Crystal  System  Theory  Remark  Transition level above valence band of InP (0/-1) [eV]
In vacancy near the interface of Al2O3 on an In-terminated InP(001) surface  3.5 Å into the InP from interface 1, the upper cation-terminated (001) face of InP against Al2O3, site bonded to 4 P  TASK  one site in one model; a metastable level in HSE06; the defect moves or rebonds away from this site; includes a wider rearrangement of the stack; the same calculation in HSE06 missed its lab check  1.34